Computed values

r2SCAN+U predicts that MnTi2O6 in Pbcn has a modulus of rigidity of 112 GPa and a Young's modulus of elasticity of 289 GPa.
DFT-r2SCAN gives CoMnSi2 in #4 a modulus of rigidity of 113 GPa and a Young's modulus of elasticity of 288 GPa.